anatase TiO2 in I41/amd, No. 141, N_O center, overall spin moment 0 μB when the defect charge is +5, 1 μB when it is +4 by HSE06 (remark: it has rearranged away from the named sites; one charge is never the lowest (negative U)) -> ΔQ (+5/+4) 2.70 amu^½ Å, maximum atomic displacement between charge states +5 and +4 0.28 Å
cubic BN in F-43m, No. 216, Au_i center, in the lowest-energy configuration along its migration path by r2SCAN (remark: not checked against measurements) -> lowest diagonal component of the elastic dipole tensor in its principal axes, for charge state -1 and a Fermi level at the valence band edge (positive if it swells the crystal) 45.3 eV, middle eigenvalue of the elastic dipole tensor, charge state -1, EF at the valence band maximum (positive for lattice expansion) 62.4 eV, highest elastic dipole principal value for the defect with charge -1, Fermi level at the top of the valence band (expansion positive) 91.7 eV
cubic W in Im-3m, No. 229, kink in a step parallel to the [-111] direction on the (211) facet, unreconstructed kinked (15 7 10) surface with 11.7 Å terraces and a kink every 8.2 Å, mean over W sites with CN = 10 (r_cut = 3.28 Å) by PBEsol -> z − z_bulk (z along the outward normal of the vicinal surface) -0.10 Å, mean signed deviation of bond lengths from their bulk values -1.9 %, centre of the occupied d band (εd − EF) -2.50 eV
beta-Ga2O3 in C2/m, No. 12, Fe_i center, orientation-averaged, defect charge +3, spin moment 5 μB, neglecting scattering by free electrons and holes by HSE06 (partly with r2SCAN force constants) + T-matrix and Boltzmann transport (remark: the same calculation in r2SCAN missed its lab check on dopants that give free carriers; the defect's scattering is probably a little low; leaves out scattering by the defect's spin or reorientation; rough, as a distortion around the defect is nearly unstable) -> defect concentration giving ΔκL/κL,0 = −10% at 300 K 1.6e+19 cm⁻³, defect concentration giving ΔκL/κL,0 = −50% at 300 K 2.5e+20 cm⁻³
the product complex of the gas-phase reaction Ru(cyclo[CHCHCHCHN])(EtCp) + Si(O)(OSiH3)3 → Ru(cyclo[C(CHCH3)CHCHCHCH])(cyclo[CHCHCHCHN]) + Si(OH)(OSiH3)3, doublet; second reactant: a molecular model of a non-bridging oxygen, which is an Si-O radical; surface modeled: silica by ωB97X-D3(BJ) -> entropy change from the isolated reactants at 298 K and 1 bar -213.3 J/(mol K), Hirshfeld charge of the first reactant fragment 0.29 e, net spin population (α − β) on the first reactant moiety 0.99
a-In-Zn-O (cation ratio In:Zn = 1:2), In atom (bonded to 6 O at 2.12 to 2.26 Å), defect-free, melt-quenched sample 4 by HSE06 on r2SCAN geometries (remark: such values missed their lab check, which had only other elements; a learned potential made the glass) -> ¹¹⁵In nuclear quadrupole coupling constant (C_Q) -179 MHz
Si–N bond-breaking reaction between HF2⁻ and a cluster mimicking silicon nitride (Si(NH2)3-NH2) under aqueous conditions, 1 M etchant, 4 more waters treated explicitly, associative channel by PBE0-D3(BJ)/SMD//B3LYP-D4 (remark: this method missed its lab check; the change with temperature is unreliable; ωB97M-V's Si-N barriers are far below those from measured etch rates) -> per-bond log10 TST rate (rate in s⁻¹) for 1 M etchant at T = 80 °C 6.6
alpha-Al2O3 in R-3c, Ga on Al's site next to Mg on Al's site, charge 0, spin 1/2, about C1 symmetry, nucleus: O with 2 Al at 1.84 to 1.95 Å and 1 Mg at 2.02 Å, with the most spin by DD-PBE0 on HSE06 geometries -> ¹⁷O isotropic hyperfine coupling constant -49.5 MHz, ¹⁷O anisotropic hfi parameter (A∥ − a)/2 -119 MHz, ¹⁷O CQ -14.1 MHz, site spin magnetisation (Voronoi-cell integration) 0.762 electrons
a 6-atom Mn cluster on monolayer MoTe2, lowest form found, unreacted with the surface by r2SCAN+rVV10 (remark: this method missed its lab check; rests on an intact structure that is metastable against reacting with the surface; its magnetic state differs between methods) -> cohesive energy per atom of the adsorbed cluster, including its bonding to the surface, vs. free atoms (positive = bound) 1.74 eV, energy cost of dividing into two surface-bound clusters with 4 and 2 atoms 0.67 eV, energy cost of dividing into two surface-bound clusters with 3 and 3 atoms 1.89 eV
N on O's site in amorphous In-Ga-Zn oxide (In:Ga:Zn = 5:1:3), at an O site originally bonded to Zn at 1.91 Å, Zn at 1.99 Å, In at 2.25 Å by HISS (remark: a learned potential made the glass; not checked against measurements, and a related check on crystals missed; a single hole may be bound too weakly; one site in one model) -> (0/+1) level's depth below the conduction band minimum 0.17 eV
rock salt MgO, Au interstitial migration, path: the lowest for long-range travel, charge +1 by PBEsol (remark: not checked against measurements) -> minimum eigenvalue of ΔPij = Pij(saddle) − ⟨Pij(ground state)⟩, averaged over orientations, P being the elastic dipole tensor (positive for expansion) -2.8 eV, intermediate principal value of the saddle-point elastic dipole tensor relative to the orientation-averaged ground state (positive = expansive) 0.8 eV, max. principal value of the migration dipole tensor, transition state minus orientational average of the ground state (> 0 for expansion) 3.4 eV
cubic PtAl2 in Fm-3m, No. 225, Re diffusion via vacancies, substituting for Al, as a complex with a vacant Al site by optB86b-vdW on r2SCAN geometries (remark: the same calculation in r2SCAN missed its lab check; a structure wasn't relaxed in its final electronic state) -> Ea for diffusion at constant cv 1.63 eV
cubic Si in Fd-3m, No. 227, Hf dopant on the Si lattice site at the Shockley partial with 30° between its line and Burgers vector, Burgers vector 1/6⟨112⟩, line along ⟨110⟩, glide plane (111), core structure: glide set, with its core atoms paired along the line, one defect per 15.4 Å of line by r2SCAN (remark: this method missed its lab check) -> defect–dislocation binding energy at EF = EV + 0.14 eV, positive for attraction 1.12 eV, defect–dislocation binding energy at EF = EV + 0.73 eV, positive for attraction 1.12 eV
wurtzite GaN in P63mc, Fe on Ga's site next to Sn on Ga's site, charge +1, spin 5/2, about Cs symmetry, nucleus: Fe with 4 N at 1.95 to 1.99 Å, part of the defect and with the most spin by DD-PBE0 on HSE06 geometries (remark: transition-metal guests' couplings missed their lab check; the orbital term is left out, and may be large) -> isotropic component of the ⁵⁷Fe A tensor -14.4 MHz, ⁵⁷Fe dipolar hyperfine parameter A_dip (A∥ = A_iso + 2A_dip) 0.04 MHz
orthorhombic MoN in Pnma, No. 62, Rh_Mo center by optB86b-vdW on r2SCAN geometries (remark: not checked against measurements; the perfect host can distort, which makes this less sure) -> solution energy of Rh relative to bulk Rh and bulk Mo 2.39 eV
a-In-Ga-O (cation ratio In:Ga = 1:5), O atom (bonded to 1 In and 2 Ga; 3.77 Å from the defect) at interstitial H (charge -1; as H on metal; nearest metals Ga at 1.5 Å, Ga at 3.0 Å, Ga at 3.0 Å, Ga at 3.2 Å and Ga at 3.3 Å) by HSE06 on r2SCAN geometries (remark: such values missed their lab check; a learned potential made the glass; usually not the lowest form at this charge) -> nuclear quadrupole coupling constant C_Q of ¹⁷O 5.35 MHz